Q: What does r2SCAN give for Pd5InSn (P4/mmm, no. 123)?
A: The mean imaginary dielectric constant ε₂ due to interband transitions at wavelengths of 800 to 2500 nm is 31.

Task: estimate the r²SCAN+U result for CsRbNpCl6 (P-31c, no. 163).
Answer: mean Bader atomic volume of cesium 40.8 Å³, mean Bader atomic volume of rubidium 29.3 Å³, mean Bader atomic volume of neptunium 18.4 Å³ and mean Bader atomic volume of chlorine 36.3 Å³

Task: estimate the r2SCAN result for FePt3Zn (C2/c, no. 15).
Answer: elastic stiffness constant C44 70.2 GPa, elastic stiffness constant C55 72.1 GPa, elastic stiffness constant C66 80.4 GPa, elastic stiffness constant C15 29.3 GPa, elastic stiffness constant C25 -35.3 GPa and elastic stiffness constant C35 18.9 GPa

Q: What does r2SCAN give for Sc5GaGe2 (I4/mcm)?
A: The Vzz(Ga) is 0.16 ×10²¹ V/m², the Ga quadrupolar asymmetry parameter ηQ is 0.00, the magnitude of CQ(Ga) is 0.649 MHz, the highest ν_NQR(Ga) is 0.325 MHz, the Vzz(Ge) is 6.76 ×10²¹ V/m² and the Ge quadrupolar asymmetry parameter ηQ is 0.50.

Task: estimate the r2SCAN result for Ba3Au4Zn7 (C2/m, no. 12).
Answer: R at λ = 450 nm 58 %, R at λ = 550 nm 59 %, R at λ = 633 nm 61 % and R at λ = 650 nm 62 %

Q: What does r2SCAN give for MgZr2C (P63/mmc, no. 194)?
A: The small-sphere absorption in water over the 400–700 nm range is 21 μm²/μm³ and the small-sphere absorption in water over the 700–1350 nm range is 6.7 μm²/μm³.

Q: What does r2SCAN give for CeZn5 (P6/mmm)?
A: The calculated band-gap energy is 0.00 eV.

Q: What does r2SCAN give for La6AgIn (I4/mmm, no. 139)?
A: The volume is 32.7 Å^3/atom.

Q: What does r2SCAN give for Fe5Ni7 (C2/m)?
A: The mean net atomic charge of Fe from Bader analysis is 0.33 e and the mean net atomic charge of Ni from Bader analysis is -0.24 e.

Task: estimate the r2SCAN result for YZnSi (P-6m2, no. 187) (remark: metallic, and in good metals electrons carry most of the heat).
Answer: B/G 1.28, longitudinal sound velocity vL 6.04 km/s, transverse acoustic velocity 3.74 km/s, vm 4.12 km/s, TD 455 K and minimum lattice contribution to the thermal conductivity 1.0 W/mK

Q: What does r2SCAN give for Rh2MoIn (P4/mmm, no. 123)?
A: The interband imaginary permittivity ε″ at 3 eV is 20 and the interband imaginary permittivity ε″ at 5 eV is 9.5.

Task: estimate the r2SCAN result for NbCoRuIn (F-43m, no. 216).
Answer: real dielectric function ε1(633 nm) 22 and optical dielectric constant (imaginary part, 633 nm) 20